crystal & symmetry & theory & result \\
\hline
K2La2MnO5 (potassium lanthanum manganese oxide) & No. 160 & r2SCAN meta-GGA & theoretical smallest direct band-gap energy E_g,dir 1.39 eV \\
KCuF4 (potassium copper fluoride) & No. 36 & HSE06+D3 & enthalpy of formation -2.02 eV atom⁻¹ \\